Simulation summary

Q: What does r²SCAN+rVV10 give for Co$_{2}$RhSb$_{3}$ (P6$_{3}$/mmc, #194) (remark: the magnetic order is undecided)?
A: The magnetic moment is 0.0 μB per atom.